Task: estimate the HSE06 hybrid DFT result for Pb$_{Ge}$ (next to 5 Ni and 4 Pt) in Ni$_3$PtGe$_2$ in P4mm (1 out of 8) (remark: doubtful: it includes the strain energy of another functional's geometry).
Answer: energy of substitution 1.94 eV

Q: What does DFT (PBEsol) give for Si substituting for Al in TiNbMoAl in P4mm (1 in 8)?
A: The DOS within ~0.4 eV of E$_F$ is 0.566 states/eV per atom.

Q: What does DFT-LDA give for Ru$_2$Ca$_2$O$_7$ in Imma (remark: doubtful)?
A: The DOS within ~0.4 eV of E$_F$ is 0.610 states/eV per atom, the spin polarization near the Fermi level is 5.26 % and the maximum local spin moment is 1.001 μB.

Q: What does r2SCAN+rVV10 give for the (001) facet of Al$_6$Ga$_2$Co in Immm (film thickness 6.2 Å)?
A: The DOS within ~0.2 eV of E$_F$ is 0.343 states/eV per atom.